Calculated properties

V₁₂PdSn₃ (Pmmm, no. 47) by r2SCAN meta-GGA -> 5p orbital population per Sn atom (occupied states) 3.3, occupied Sn 5p band center relative to the Fermi level -3.49 eV